Si(110), with one H on each top Si atom, reaction Si-H* + Ge2H6 → Si-GeH3* + GeH4, 1.25 nm² cell by r2SCAN+rVV10 -> dTS(H–Ge) of the bond formed in the reaction 1.68 angstrom, dTS(Ge–Si) of the bond formed in the reaction 3.23 angstrom, dTS(Si–H) of the bond cleaved in the reaction 1.97 angstrom, Ge-Ge distance at the transition state, for a bond that the reaction breaks 2.79 angstrom, lower limit on the imaginary-mode wavenumber at the TS 479 1/cm